Calculated properties

Formula	System	Theory	Remark	Result
amorphous In-Ga-O with In:Ga = 1:1	Ga atom (bonded to 4 O at 1.83 to 1.87 Å) (the lower in coupling of 2 such), defect-free, quenched sample 3	LAK on r2SCAN geometries	such values missed their lab check; a learned potential made the glass	⁷¹Ga C_Q -3.5 MHz
a regular O atom near the interface of amorphous Al2O3 on amorphous In3GaZn2O8	2.0 Å into the amorphous Al2O3 from interface 1, total charge +1, reaction: O-H → H on another O, sought towards the channel's middle	r2SCAN	one path at one site in one model; only H's modes are counted; not checked against measurements	ZPE correction to the forward barrier (H) -0.125 eV; ZPE correction to E$_a$,fwd with D in place of H -0.088 eV; ΔZPE of the reverse barrier with hydrogen -0.131 eV; ΔZPE‡_rev (D) -0.093 eV; change in reaction energy due to zero-point energy, for hydrogen 0.006 eV; reaction ZPE change, products minus reactants, with D 0.004 eV